Calculations on SnSrOSe2 (P212121) with MACE-MPA-0 (machine-learned potential) yield a formation energy of -1.45 eV/atom.